bare Rh(111), Si atom (bonded to H and 3 Cl) of intact adsorbed SiHCl3, coverage 1.01 per nm² by RPBE ΔSCF on r²SCAN+rVV10 geometries (remark: its lab check passed, but had no case like this; at best metastable, as a reacted form is lower) -> Si 2p3/2 core-level binding energy (CLBE, Fermi-level reference, aligned to one measured peak) 102.84 eV
reaction of GaF3 with CH3SH to form Ga(CH3S)F2 and HF in the gas phase by ωB97X-D3(BJ) -> length of the new gallium–sulfur bond in the first reaction product 2.15 Å, Mayer's bond order for the new gallium-sulfur bond in the first-listed product 1.26, charge on Ga in the first product from Hirshfeld population analysis 0.64 e, H–F internuclear separation for the new bond in the second-listed product 0.93 Å, MBO(H–F) for the new bond in the second product 0.97
surface reaction Al(CH3CH(CH2)CH3)(CH2CHCH2)(ads) → Al(CH2CHCH2)(ads) + CH3CH(CH2)CH3(ads) on the Al termination of NiAl(100) by RPBE//rev-vdW-DF2 -> activation barrier relative to the adsorbed reactant 1.39 eV
aqueous cleavage of the Si-C bond of the corner unit Si(OH)-CH2 of the Si4(CH2)6 cage, H-terminated at its other corners (cluster model of SiC), by OH⁻, 3 extra explicit H2O, [etchant] = 1 M, associative pathway by PBE0-D3(BJ)/SMD//B3LYP-D4 (remark: this method missed its lab check) -> Gibbs energy of activation at 25 °C taken as the largest increase from the reactants or any preceding minimum 132.8 kJ mol⁻¹, log10 k (Eyring, per bond, k in s⁻¹, 25 °C, 1 M etchant) -10.5
HfSiO4 (I41/amd), B on Si's site next to Si on Hf's site, charge 0, spin 1/2, about C1 symmetry, nucleus: O with 2 Si at 1.67 to 1.86 Å and 1 Hf at 2.24 Å, 2.48 Å from the atom with the most spin by HSE06 (remark: a lower, rearranged state exists) -> integrated p spin density inside the atomic PAW sphere 0.031 electrons
Ga vacancy near the pseudomorphic Al0.25Ga0.75N/GaN(0001) interface, depth 4.2 Å in GaN, interface 2 = N-polar (000-1) GaN meeting Al0.25Ga0.75N, 4 N nearest neighbours by HSE06 (remark: one site in one model; the defect moves or rebonds away from this site) -> net spin magnetic moment in charge state +3 0.00 Bohr magnetons, smallest N-N interatomic distance across the vacant site (charge state +3) 1.26 Å
hydroxylated monoclinic HfO2(001), with 7.6 bridging OH per nm², C atom (in C8H24N4Ta; bonded to 3 H and N; one of 8 alike) of the adsorbed product of the step O-H* + Ta(NMe2)5 → O-Ta(NMe2)4* + HNMe2, coverage 0.95 per nm² by PBEsol ΔSCF on r²SCAN+rVV10 geometries (remark: not checked against measurements; the product may have lower forms) -> C 1s XPS binding-energy shift relative to C bonded to 3 H and N in gas-phase pentakis(dimethylamino)tantalum -0.20 eV
alpha-As2Se3, Re atom occupying an As lattice site, occupying 4e with 3 Se neighbours at an average 2.43 Å by r²SCAN+rVV10 with HSE06 band edges (remark: a lower state may be missing; spin-orbit coupling matters here, and is left out; less sure for a partly filled d or f shell) -> transition level ε(1+/0) measured from the VBM 0.68 eV, transition level ε(1+/0) measured down from the CBM 1.32 eV, transition level ε(0/1-) measured from the VBM 1.26 eV, transition level ε(0/1-) measured down from the CBM 0.74 eV
a single Ag adatom at a close-packed step of Al(100) by transition-state theory on PBEsol with r²SCAN+rVV10's prefactor (remark: the same calculation in r2SCAN+rVV10 missed its lab check on barriers) -> periphery-diffusion hopping rate per path along the foot of the step at 25 °C 390000 s⁻¹, periphery-diffusion hopping rate per path along the foot of the step at 100 °C 9.5e+06 s⁻¹, periphery-diffusion hopping rate per path along the foot of the step at 250 °C 3.6e+08 s⁻¹, periphery-diffusion hopping rate per path along the foot of the step at 400 °C 2.7e+09 s⁻¹
H/Si0.5Ge0.5(100)-(2×1) at a coverage of one H on each dimer atom, etch step (*Ge)2(*SiH)Ge• + CF3I(g) → (*Ge)2(*SiH)GeI + CF3(g) (the dangling bond taking I from CF3I), lateral cell size: 1.22 nm² by RPBE//r²SCAN+rVV10 (remark: r2SCAN+rVV10 missed its lab check on barriers; no saddle was found; one random arrangement of the alloy; semilocal DFT tends to lower or remove radicals' barriers; the barrier from the intact adsorbed state is unknown) -> overall barrier height (greatest energy of any state above any preceding one, desorption steps included) 0.00 eV
a-InGaZnO4 obtained at a quenching rate of 3 K ps⁻¹, O atom (bonded to 1 In, 2 Ga and 1 Zn; 3.79 Å from the defect) at an O vacancy with one H 3.4 Å away (charge -1; as H on metal; the missing O was bonded to 2 Ga and 2 Zn; the metals nearest to the vacant site are Zn at 1.3 Å, Zn at 1.6 Å, Ga at 2.3 Å, In at 2.8 Å and Ga at 3.2 Å) by HSE06 on r²SCAN geometries (remark: such values missed their lab check; a learned potential made the glass; it may ionize in a larger cell; metals trap two of the electrons, and in HSE06 such forms are almost never as stable as charge +1; the sign means little, as η is near 1) -> C_Q (e²qQ/h) of ¹⁷O -3.20 MHz
α-cristobalite SiO2(101) with 4.9 F atoms per nm², ligand transfer F* + Htfac → tfac* + HF (tfac = trifluoroacetylacetonate), which hands tfac to a top Si atom (originally bonded to 3 O and 1 F), in-plane supercell area: 1.63 nm2 by ωB97M-V//r²SCAN+rVV10 (remark: r2SCAN+rVV10 missed its lab check on barriers) -> activation barrier relative to the adsorbed state 1.27 eV, transition-state energy relative to the separated reactants 0.67 eV, reverse reaction barrier with the products still adsorbed 0.09 eV